Simulation summary

ωB97X-D3(BJ) gives gaseous RuH(OSi(NH2)3)(C6H6) a dipole moment of 2.83 D.
ωB97X-D3(BJ) gives gaseous Ru(NH2)3F2 a dipole moment of 0.16 D.
ωB97X-D3(BJ) predicts that gaseous Ti(NH2)2Cp2 has a dipole moment of 0.05 D.
rev-vdW-DF2 gives gaseous Zr2(C7H17N2O)2(OiPr)6 (C7H17N2O has SMILES CN(C)CC([O-])CN(C)C) (from the crystal with space group C2/c, 4 formula units per primitive cell, an ordered model of a disordered crystal) a dipole moment of 3.74 D, an average Zr–O bond length of 2.114 Å, an average Zr–N bond length of 2.524 Å and a ⟨d(Zr–Zr)⟩ for bridged pairs of 3.297 Å.